Computed values

- FeB-type hafnium monosilicide, (100)-oriented surface, 13.8 Å slab: MACE-MPA-0 (machine-learned potential) surface energy γ 2.28 J m⁻²
- trigonal Al₂InGa₃Sb₆ in #157, (101̄0)-oriented surface, 6.6 Å slab: PBEsol surface energy γ 0.53 J m⁻²
- trigonal Na₂PtC₂ in #164, (112̄0)-oriented surface, 9.1 Å slab: PBE surface energy γ 0.41 J m⁻²
- orthorhombic palladium monosilicide, (001)-oriented surface, 12.2 Å slab: PBE (remark: doubtful: it includes the strain energy of another functional's geometry) surface energy γ 1.53 J m⁻²
- rhombohedral Ti₂CN in #166, (112̄0)-oriented surface, 4.5 Å slab: PET-MAD-S 1.6 (machine-learned potential) surface energy γ 3.77 J m⁻²
- GaAlAs2 in Cm, (010) surface, 10.1 Å film: PET-MAD-S 1.6 (machine-learned potential) surface energy γ 0.77 J m⁻²
- scheelite-type NaO₄I in #88, (001)-oriented surface, 5.9 Å slab: PBEsol surface energy γ 0.19 J m⁻²
- hexagonal NaCuAs in #194, (112̄0)-oriented surface, 8.1 Å slab: r²SCAN (remark: doubtful: it includes the strain energy of another functional's geometry) surface energy γ 0.87 J m⁻²
- tetragonal Cs₂FI in #127, (100)-oriented surface, 8.7 Å slab: vdW-DF-C09 surface energy γ 0.27 J m⁻²
- wurtzite copper(I) iodide in #186, (101̄0)-oriented surface, 14.5 Å slab: PBEsol surface energy γ 0.16 J m⁻²
- CrB-type YSi in Cmcm, (100) surface, 8.6 Å film: PBE surface energy γ 1.61 J m⁻²
- fluorite-type Al2Cu in Fm-3m, (110) surface, 10.1 Å film: MACE-MPA-0 (machine-learned potential) surface energy γ 1.14 J m⁻²
- 2H delafossite silver cobalt oxide, (112̄0)-oriented surface, 5.7 Å slab: PBEsol surface energy γ 1.52 J m⁻²
- tetragonal LiCuS in #131, (101)-oriented surface, 6.4 Å slab: PET-OMat-S (machine-learned potential) surface energy γ 0.25 J m⁻²
- tetragonal LiCu₃ in #139, (100)-oriented surface, 9.1 Å slab: PET-MAD-S 1.6 (machine-learned potential) surface energy γ 1.35 J m⁻²
- orthorhombic PdNiSi₂ in #31, (100)-oriented surface, 6.8 Å slab: revPBE (remark: doubtful: it includes the strain energy of another functional's geometry) surface energy γ 1.56 J m⁻²